First-principles data

amorphous SiO2 surface with an OH density of 4.1 nm⁻², NH3 adsorbed on a full inhibitor layer of acetic acid (bound by AcOH + OH* → C2H3O2* + H2O; 3.4 per nm²), 1.45 nm² slab cell, gas phase at 10 Pa by transition-state theory on ωB97M-V//r2SCAN+rVV10 (remark: r2SCAN+rVV10 missed its lab check on layers' densities and losses; one patch of a glass that a learned potential made; the slab has a lower form) => lg θ_eq for molecular adsorption at 250 °C, with no reactions considered -7.2